- aqueous conversion of [Ti(C2O4)2(OH)(H2O)]⁻ (distorted octahedral, singlet, ligand bound by 4 carboxyl O) to [Ti(C2O4)2(OH)(H2O)2]⁻ (pentagonal bipyramidal, singlet, ligand bound by 4 carboxyl O), balanced by liquid water; ligand, in any protonation state: oxalate: PBE0-D3(BJ)/SMD//B3LYP-D4 with no outer waters (remark: not checked against measurements) standard ΔG at 25 °C 28.4 kJ mol⁻¹
- Ge(100)-(2×1), with one OH and one H on each dimer, and every OH on the same side of the row, band of the symmetric N-C stretch of CH3 bonded to N (3 modes per cell) at the reacting site after the step O-H* + Hf(NMe2)4 → O-Hf(NMe2)3* + HNMe2, 1.3 nm² cell: r²SCAN+rVV10 (remark: the product may have lower forms) average length of the stretching bonds 1.452 Å, longitudinal interatomic force constant (Cartesian IFC) of the bond 20.2 eV/Å², weight of the assigned motion in the band 73 %
- Si0.5Ge0.5(100)-(2×1), with one H on each dimer atom, after adsorbing 4.9 HCl per nm², reaction HCl(g) → HCl(surface, split or whole), 1.23 nm² cell: RPBE//r²SCAN+rVV10 (remark: r2SCAN+rVV10 missed its lab check on metals; a rebuilt layer, which a real surface needn't reach; one random arrangement of the alloy) coverage-averaged reaction energy, 0 → this coverage -0.48 eV, average reaction energy from 3.3 per nm² to this coverage -0.62 eV
- non-crystalline In–Ga–Zn oxide with [In]:[Ga]:[Zn] = 2:1:1, 99 O atoms, pristine, quenched model 8: HSE06 on r²SCAN geometries (remark: such values missed their lab check; a learned potential made the glass) average absolute nuclear quadrupole coupling constant C_Q of ¹⁷O across all sites 3.32 MHz, average magnitude of C_Q(¹⁷O) for the 31 O atoms bonded to 3 metals 4.81 MHz, average magnitude of C_Q(¹⁷O) for the 66 O atoms bonded to 4 metals 2.62 MHz